formula & case & theory & remark & result \\
\hline
near-interface V_O–S complex for SiO2 on polar-face 4H-SiC & 0.7 Å into the amorphous SiO2 from interface 2, the C face, (000-1), of 4H-SiC against SiO2 & HISS & one site in one model; not checked against measurements & binding energy of S relative to a free S atom (positive if bound), charge state +1 before and after binding 4.04 eV; binding energy of S relative to a free S atom (positive if bound), charge state 0 before and after binding 3.49 eV; binding energy of S relative to a free S atom (positive if bound), charge state -1 before and after binding 3.22 eV; Eb(S) (free-atom reference, EF = EV of 4H-SiC, positive if bound) 3.77 eV; BE w.r.t. free S atom (positive = bound, midgap EF in 4H-SiC) 3.49 eV; BE w.r.t. free S atom (positive = bound, EF at 4H-SiC CB edge) 3.49 eV \\
an O vacancy with added S near the interface of amorphous Al2O3 on amorphous In3GaZn2O8 & 0.4 Å into the amorphous In3GaZn2O8 from interface 1 & HSE06 & one site in one model; a lower structure may be missing; the passivant doesn't stay bonded at the defect; includes a wider rearrangement of the stack; an unsure charge correction; its depth differs with its charge; not checked against measurements & detachment energy of sulfur as a free atom when the Fermi level lies at the valence band edge of amorphous In3GaZn2O8 10.08 eV; binding energy with respect to atomic S (positive = exothermic binding) at EF = EV + Eg/2 of amorphous In3GaZn2O8 5.56 eV \\
trivalent silicon center (three Si-Si back bonds) plus added sulfur near the (001) Si/HfO2 boundary & 0.6 Å into the Si from interface 1, the upper (001) face of Si against HfO2 & HISS & one site in one model; the site was built around H, so may be tight; a lower structure may be missing; the passivant also bonds to other atoms; the defect moves or rebonds away from this site; not checked against measurements & binding energy of S relative to a free S atom (positive if bound), charge state 0 before and after binding 3.94 eV; binding energy relative to an isolated S atom with the Fermi level at Si midgap (positive = bound) 3.94 eV; BE relative to gas-phase atomic S (EC − EF = 0 in Si, positive = favorable binding) 3.72 eV \\
Si4O5N2 on Si(001) & Si dangling bond (backed by three Si, a model of the Pb1 centre) with added S near the interface, 1.1 Å into the Si from interface 2 & r²SCAN & one site in one model; the site was built around H, so may be tight; a lower structure may be missing; the passivant also bonds to other atoms; not checked against measurements & binding energy of S relative to a free S atom (positive if bound), charge state +1 before and after binding 3.24 eV; binding energy of S relative to a free S atom (positive if bound), charge state 0 before and after binding 2.76 eV; binding energy of S relative to a free S atom (positive if bound), charge state -1 before and after binding 3.04 eV; S detachment energy to a free atom (electron chemical potential at the Si valence band top, positive if bound) 3.09 eV; binding energy relative to an isolated S atom with the Fermi level at Si midgap (positive = bound) 2.76 eV; BE relative to gas-phase atomic S (EC − EF = 0 in Si, positive = favorable binding) 2.92 eV \\
Si dangling bond (backed by three O) with added S near the interface of SiO2 on Si0.75Ge0.25(110) strained to Si & 4.3 Å into the amorphous SiO2 from interface 2 & r²SCAN & one site in one model; a lower electronic state wasn't relaxed; the site was built around H, so may be tight; a lower structure may be missing; not checked against measurements & binding energy of S relative to a free S atom (positive if bound), charge state -1 before and after binding 4.95 eV \\
missing O atom with S added, near the boundary of amorphous HfO2 on amorphous InGaZnO4 & 5.7 Å into the amorphous HfO2 from interface 1 & HSE06 & one site in one model; a lower structure may be missing; the passivant doesn't stay bonded at the defect; includes a wider rearrangement of the stack; an unsure charge correction; not checked against measurements & detachment energy of sulfur as a free atom when the Fermi level lies at the valence band edge of amorphous InGaZnO4 14.39 eV; binding energy with respect to atomic S (positive = exothermic binding) at EF = EV + Eg/2 of amorphous InGaZnO4 9.14 eV; detachment energy of sulfur as a free atom when the Fermi level lies at the conduction band edge of amorphous InGaZnO4 3.89 eV \\